1. AgVZr in No. 129: MS2 energy of formation -0.02 eV/atom
2. As2Ga3P in No. 119, +2.4% biaxial strain in the (001) plane: PBE0 calculated smallest direct gap 1.900 eV
3. N8Ta5W3 in No. 12: r²SCAN density of states within about 0.4 eV of the Fermi level 0.352 states/eV per atom, highest zone-centre vibration of the computed cell 617.6 cm⁻¹, energy of mixing from WN and TaN in the P63mc structure -13.95 meV/atom
4. AlSiO3 in P-31m: GGA-PBEsol hole mass (harmonic mean over directions) 0.815 m_e, shear modulus (Hill average) 89.01 GPa, Young's modulus (Hill average) 224.5 GPa, elastic constant C11 358.0 GPa, elastic constant C12 95.82 GPa
5. HfO6SnTi in No. 149: GGA-PBEsol volume 11.4 Å³/atom
6. ordered CdSe0.5Te0.5 in No. 156: HSE (remark: without LO-TO splitting) top optical phonon 172 cm-1
7. ordered Si0.5Ge0.5 in No. 115: GFN1-xTB (tight binding) volume 23.1 Å³/atom
8. CO3Rb in No. 167, -3.6% biaxial strain in the (11-20) plane: r²SCAN (remark: doubtful: the result may have an error that comes from the set-up or the analysis; without LO-TO splitting) top optical phonon 1446 cm-1